Computed values

Crystal	Symmetry	Case	Functional	Remark	Result
In-Ga-Zn oxide (amorphous, 2:1:2 metal atomic ratio)	-	In atom (neighbours O at 2.06, 2.11, 2.12, 2.14 and 2.18 Å; nearest metal Zn at 3.00 Å; 4.64 Å from the defect) at an O vacancy (charge +1; the missing O was bonded to 3 In and 1 Zn; nearest metals In at 2.0 Å, Zn at 2.1 Å, In at 2.2 Å, In at 2.6 Å and Zn at 3.6 Å)	HSE06 on r2SCAN geometries	not checked against measurements; a learned potential made the glass; this method's Ga and In couplings were 30 to 70% too small in two measured radicals; the isotropic part lacks core polarization; this form is never the stable one in HSE06	isotropic ¹¹⁵In hyperfine coupling 82.0 MHz; principal ¹¹⁵In hyperfine value (smallest in size) 77.8 MHz; principal ¹¹⁵In hyperfine value (middle in size) 78.0 MHz; principal ¹¹⁵In hyperfine value (largest in size) 90.3 MHz
Rh5Sr2B4	No. 69	r²SCAN geometry, a < b < c setting	r2SCAN + Boltzmann transport with a constant mean free path	this method missed its lab check	ordinary weak-field Hall coefficient at 295 K (negative if electron-like) (field along a) 2.05 ×10⁻¹⁰ m³/C; ordinary weak-field Hall coefficient at 295 K (negative if electron-like) (field along b) 6.25 ×10⁻¹⁰ m³/C; ordinary weak-field Hall coefficient at 295 K (negative if electron-like) (field along c) 5.61 ×10⁻¹⁰ m³/C; ordinary weak-field Hall coefficient at 295 K (negative if electron-like) (averaged over directions) 4.64 ×10⁻¹⁰ m³/C